DFT-PBEsol run on Rb2ZnGeSe4 in P42/mcm, #132 (remark: doubtful) finished: harmonic mean of the directional hole effective masses = 0.675 m0
DFT-PBEsol run on WAu2 in P6/mmm, #191 finished: Debye temperature (elastic) = 245.0 K
DFT-r2SCAN run on Lu2TaNbN4O2 in Pm, #6 (remark: doubtful) finished: harmonic mean of the directional hole effective masses = 1.557 m0
r2SCAN+D3(BJ) run on NiAgBr6 in C2/m, #12 finished: heat of formation = -0.4 eV per atom
r2SCAN+rVV10 run on Ge2SnSe2Te2 in C2/m, #12 (remark: doubtful: it includes the strain energy of another functional's geometry) finished: heat of formation = -0.1 eV per atom
DFT (LDA) run on Li4CrFe3O8 in P2/m, #10, -0.8% (001) biaxial strain finished: net magnetization = 0.9 μB per atom
DFT-HSE06 run on Ba2NiN2 in I4/mmm, #139 (remark: doubtful: it includes the strain energy of another functional's geometry) finished: heat of formation = -0.6 eV per atom
DFT-PBEsol run on Co2Mo2Si3Ge in P4mm, #99 finished: V/N = 12 Å3/atom
DFT-PBEsol run on Ca2PdAu3Ga2 in P3m1, #156 finished: heat of formation = -0.6 eV per atom
DFT (LDA) run on lead(II) zirconate in R-3c, #167 finished: harmonic mean of the directional hole effective masses = 0.697 m0
DFT-r2SCAN run on La2Ni3 in Cmce, +1% uniaxial strain along [001] finished: near-Fermi-level density of states (DOS, window half-width ≈ 0.2 eV) = 0.812 states/eV per atom, strain energy = 0.221 meV/atom, longitudinal stress in uniaxial tension (+) or compression (−) = 0.337 GPa
DFT-HSE06 run on KVHFI2 in Pmmm, #47 finished: largest local spin magnetic moment μ_spin = 1.888 μ_B
DFT-PBEsol run on MnGaO3 in P63/mmc, #194 finished: net magnetization = 0.8 μB per atom
DFT-HSE06 run on karelianite (divanadium trioxide), +3% [11-20] uniaxial strain finished: largest local spin magnetic moment μ_spin = 1.900 μ_B [lab value: unstrained V2O3 (R-3c): ordered moment 1.2 μB (for V)]
MACE-MPA-0 (machine-learned potential) run on Mg2CdHg3O6 in C2/m, #12 finished: V/N = 15 Å3/atom
DFT-PBEsol run on Mg3Zn3SeTe5 in P3m1, #156 finished: V/N = 29 Å3/atom
rev-vdW-DF2 run on InGa3P4 in P3m1, #156 finished: harmonic mean of the directional hole effective masses = 0.238 m0
DFT-HSE06 run on TaMnNi2 in P4/mmm, #123 finished: net magnetization = 0.5 μB per atom
r2SCAN+D3(BJ) run on C4H4TlI3N2 in P-1, #2, -0.75% [010] uniaxial strain finished: V/N = 21 Å3/atom
PET-MAD-S 1.6 (machine-learned potential) run on MgZn4S4Se in Imm2, #44 finished: heat of formation = -1.1 eV per atom
PET-OMat-S (machine-learned potential) run on ZrTiNi2Au2Al2 in P3m1, #156 finished: C44 = 51.81 GPa, Voigt-Reuss-Hill Poisson ratio ν_VRH = 0.329, longitudinal sound velocity v_l (polycrystalline) = 4.810 km/s, polycrystalline transverse sound velocity = 2.429 km/s, Debye temperature (elastic) = 320.8 K
DFT-r2SCAN run on Nb2NiAs in P21/m, #11 finished: near-Fermi-level density of states (DOS, window half-width ≈ 0.2 eV) = 0.587 states/eV per atom, Hill shear modulus = 94.37 GPa, Young's modulus (Voigt–Reuss–Hill average) = 245.6 GPa, Voigt-Reuss-Hill Poisson ratio ν_VRH = 0.301, longitudinal sound velocity v_l (polycrystalline) = 6.201 km/s, polycrystalline transverse sound velocity = 3.307 km/s
PBEsol+DMFT run on Mn3Al5 in Cmmm, #65, -0.75% (001) biaxial strain finished: largest lasting magnetic moment of any d shell in the paramagnetic regime = 2.264 μ_B, largest instantaneous d-electron local moment = 2.754 μ_B
DFT-PBEsol run on GeTl2S4 in C2/m, #12 finished: heat of formation = -0.1 eV per atom